Simulation summary

We ran r²SCAN on monoclinic In3Al2Bi2 (space group #12) (lattice fixed to that of In3Ga2Bi2) (remark: doubtful: it relaxed to a cell whose proportions differ from the given one's by over 8%; without LO-TO splitting) and found that its top zone-centre optical mode is 359 cm^-1. We ran LDA on trigonal Zn3Cd3SeTe5 (space group #156) and found that its formation energy from the elements is -0.36 eV per atom. We ran PBEsol on rhombohedral CaCd2Zn2Te5 (space group #160) and found that its calculated band gap is 0.68 eV. We ran HSE06+D3(BJ) on monoclinic Y2H2SeS3 (space group #6) (under uniaxial strain of -1.5% in the [010] direction) and found that its lowest zone-center optical phonon frequency (negative if imaginary) is 56.83 cm^-1. We ran PBEsol+DMFT on monoclinic MoSi3C4 (space group #8) and found that its largest persistent d-electron local moment in the paramagnet is 0.363 Bohr magnetons, its max. instantaneous d moment is 1.799 Bohr magnetons and its quasiparticle mass renormalization is 1.248. When tetragonal CoNiCu (space group #99) is calculated with SevenNet-0 (machine-learned potential), the average volume per atom is 11.3 Å^3/atom. We ran HSE06 on rhombohedral CuScTe2 (space group #160) and found that its formation energy from the elements is -0.78 eV per atom. When tetragonal LiLa2CuO2S2 (space group #115) (biaxially strained by +1.6% in the (100) plane) is calculated with HSE06, the calculated lowest direct band-gap energy E_dir is 3.240 eV. When rhombohedral RuAg4 (space group #166) is calculated with MACE-MPA-0 (machine-learned potential), the average volume per atom is 17.0 Å^3/atom. When hexagonal Ga3As2Sb (space group #186) is calculated with HISS, the calculated lowest direct band-gap energy E_dir is 0.591 eV. We ran PBEsol on trigonal Ti5MoN6 (space group #164) and found that its lowest zone-center optical phonon frequency (negative if imaginary) is 110.3 cm^-1. We ran HSE06 on C49 titanium disilicide (space group #63) (uniaxial [001] strain of +4.5%, laterally clamped) and found that its D(E) averaged from about 0.2 eV below to about 0.2 eV above E_F is 0.222 states/eV per atom, its total energy per atom referenced to zero strain is 28.14 meV atom⁻¹ and its σ (uniaxial, tension positive) is 13.65 GPa. We ran r²SCAN on trigonal Mg2CdZn3O6 (space group #156) (biaxially strained by -1.6% in the (10-10) plane) and found that its average volume per atom is 9.9 Å^3/atom. We ran PBEsol on rhombohedral Hf2NbMo3 (space group #166) and found that its D(E) averaged from about 0.2 eV below to about 0.2 eV above E_F is 0.579 states/eV per atom, its VRH shear modulus G is 70.01 GPa, its polycrystalline Young's modulus (Hill) is 187.7 GPa, its elastic modulus C11 is 299.2 GPa, its elastic modulus C12 is 154.4 GPa and its elastic modulus C13 is 140.7 GPa. When rhombohedral HfSn2S6 (space group #148) is calculated with mTASK, the CBM effective mass is 0.52 m_0. When tetragonal Ag2NiSn (space group #123) (lattice fixed to that of Cu2NiSn) is calculated with WC, the D(E) averaged from about 0.2 eV below to about 0.2 eV above E_F is 0.381 states/eV per atom, the average v_F is 8.028 10⁵ m/s and the maximum local spin moment is 0.000 Bohr magnetons. We ran r²SCAN on LiAuCl2 (space group I-42d) (on the lattice of LiAgCl2) and found that its calculated lowest direct band-gap energy E_dir is 1.482 eV. When trigonal TlPbGaF6 (space group #143) is calculated with HSE06, the calculated lowest direct band-gap energy E_dir is 5.723 eV. When tetragonal LaSnO (space group #129) is calculated with PBEsol, the average volume per atom is 22.6 Å^3/atom. When monoclinic SnHfSi2O8 (space group #12) is calculated with PET-OMAD-S (machine-learned potential), the lowest zone-center optical phonon frequency (negative if imaginary) is 92.86 cm^-1, the mean phonon thermal conductivity κ_ph at a temperature of 300 K is 13.22 W/(m·K) and the mean phonon thermal conductivity κ_ph at 300 K, excluding phonon-isotope scattering is 13.42 W/(m·K). We ran rMS-RPBEl on tetragonal HfZrTi2As2 (space group #107) and found that its average volume per atom is 17.5 Å^3/atom. We ran HSE06 on cubic NbRhCo4 (space group #216) and found that its total magnetic moment per atom is 1.27 μB/atom. We ran LDA on triclinic Mg3Zn3S2Se2Te2 (space group #1) (remark: doubtful: it includes the strain energy of another functional's geometry) and found that its formation energy from the elements is -0.86 eV per atom. When RuB (space group P63/mmc) is calculated with PBEsol, the electron-phonon resistivity at 300 K is 8.6 micro-ohm cm. We ran N12 on Zn2TiGeO6 (space group R3) and found that its formation energy from the elements is -1.96 eV per atom. When cubic SrAu4Sb (space group #216) is calculated with r²SCAN, the D(E) averaged from about 0.2 eV below to about 0.2 eV above E_F is 0.354 states/eV per atom, the VRH shear modulus G is 19.56 GPa, the polycrystalline Young's modulus (Hill) is 54.95 GPa, the elastic modulus C11 is 121.0 GPa, the elastic modulus C12 is 83.36 GPa and the elastic modulus C44 is 20.07 GPa. When antiperovskite Mn3ZnN (space group Pm-3m) is calculated with PBEsol+DMFT, the largest persistent d-electron local moment in the paramagnet is 3.040 Bohr magnetons and the max. instantaneous d moment is 3.320 Bohr magnetons. When CoN (space group F-43m) (at 9 GPa) is calculated with PBEsol, the average volume per atom is 9.0 Å^3/atom. When trigonal Ti2Nb2VN5 (space group #156) is calculated with r²SCAN, the average volume per atom is 9.9 Å^3/atom. When CaGa3Ge (space group Cm) is calculated with PET-OMat-S (machine-learned potential), the formation energy from the elements is -0.29 eV per atom. We ran LDA on BeHgMg2S4 (space group R3m) and found that its average volume per atom is 20.4 Å^3/atom. When Ca4N2ClI (space group R-3m) (+2.4% biaxial strain in the (11-20) plane, other dimensions held) is calculated with GAM, the total energy per atom referenced to zero strain is 8.064 meV atom⁻¹ and the average of the two in-plane principal stresses (tension taken as positive) is 2.538 GPa.